DFT results

Q: What does r2SCAN give for Cs2BaP2O6 (R-3m)?
A: The volume is 19.2 Å³ per atom.

Q: What does r2SCAN give for Zr3Al5 (Pmmm, orthorhombic)?
A: The volume is 18.3 Å³ per atom.

Task: estimate the r2SCAN result for Ba2PdZnAl6 (R-3m, rhombohedral).
Answer: volume 23.5 Å³ per atom

Q: What does r2SCAN give for Ba2PdAu2 (C2/m)?
A: The volume is 30.0 Å³ per atom.